1. Ir2TaV (I4/mmm): PBEsol (remark: doubtful) energy relative to the P4/mmm order with 0% unlike pairs 4.386 meV/atom